| formula | functional | remark | result |
|---|---|---|---|
| Fd-3m La2Hf2O7(110) on Pm-3m Sr3BiN(110) | r2SCAN+rVV10 | - | interfacial work of separation 0.83 J/m^2; shortest interatomic distance across the interface 2.27 angstrom; dipole potential step across the interface 0.59 eV |
| Sb2Te3(0001) on top of CsO(010) | r2SCAN+rVV10 | - | interfacial work of separation 0.40 J/m^2; shortest interatomic distance across the interface 3.55 angstrom; dipole potential step across the interface 1.80 eV |
| R-3m CaCN2(01-12) on F-43m CdTe(110) | r2SCAN+rVV10 | - | interfacial work of separation 0.32 J/m^2; shortest interatomic distance across the interface 2.34 angstrom; dipole potential step across the interface -0.78 eV |
| La2O2Te(103) on top of Rb2O(111) | r2SCAN+rVV10 | - | interfacial work of separation 0.49 J/m^2; shortest interatomic distance across the interface 2.10 angstrom; dipole potential step across the interface 1.70 eV |
| R-3c Fe2O3(0001) on F-43m AlSb(111)B | r2SCAN+rVV10 | - | interfacial work of separation 1.96 J/m^2; shortest interatomic distance across the interface 1.76 angstrom; dipole potential step across the interface -0.62 eV |
| cubic GaN(110) on top of TeO2(101) | r2SCAN+rVV10 | - | interfacial work of separation 1.11 J/m^2; shortest interatomic distance across the interface 1.91 angstrom; dipole potential step across the interface 0.59 eV |
| SiGe(110) on top of InGaP2(100) [zincblende (110)], fit 3 | r2SCAN+rVV10 | - | interfacial work of separation 1.73 J/m^2; shortest interatomic distance across the interface 2.28 angstrom; potential energy step across the interfacial dipole layer 0.03 eV |
| Fm-3m Co2FeAl(111) on R-3 CrCl3(0001) | r2SCAN+rVV10 | this method failed a lab check: work of separation | interfacial work of separation 1.05 J/m^2 |
| NbGa3(112) on top of triclinic HfZrO4(001) [baddeleyite (001)] | r2SCAN+rVV10 | this method failed a lab check: work of separation | interfacial work of separation 1.54 J/m^2 |
| Ta2C(01-11) on top of SrBi2O4(100) | r2SCAN+rVV10 | this method failed a lab check: work of separation | interfacial work of separation 1.39 J/m^2 |
| WO3(001) on top of Si(100) | r2SCAN+rVV10 | - | interfacial work of separation 2.52 J/m^2; shortest interatomic distance across the interface 1.68 angstrom; dipole potential step across the interface 1.25 eV |
| Au2O3(010) on top of In6S7(101) | r2SCAN+rVV10 | - | interfacial work of separation 1.96 J/m^2; shortest interatomic distance across the interface 2.06 angstrom; dipole potential step across the interface 0.70 eV |
| V2GaC(0001) on top of GdAlO3(110) | r2SCAN+rVV10 | this method failed a lab check: work of separation | interfacial work of separation 1.99 J/m^2 |
| TaS2(0001) on top of Sb2Te(0001) | r2SCAN+rVV10 | - | interfacial work of separation 0.43 J/m^2; shortest interatomic distance across the interface 3.11 angstrom; contact potential difference Φ(TaS2) − Φ(Sb2Te) 1.75 eV |
| Sb(01-15) on top of Zn2V2O7(110) | r2SCAN+rVV10 | this method failed a lab check: work of separation | interfacial work of separation 0.33 J/m^2 |
| Fe3O4(111) on top of Cu2MgSiS4(110) | r2SCAN+rVV10 | this method failed a lab check: work of separation | interfacial work of separation 1.07 J/m^2 |